Simulation summary

r2SCAN run on ScNi14Si in P4/mmm, (101) surface plane (remark: on the ScNi7 side of (101), N next to Sc, H to Ni and Sc) finished: activation barrier E_a for NH3(ads) dissociation calculated with the r2SCAN functional = 0.88 eV, NH3 dissociation TS energy (r2SCAN) = -0.29 eV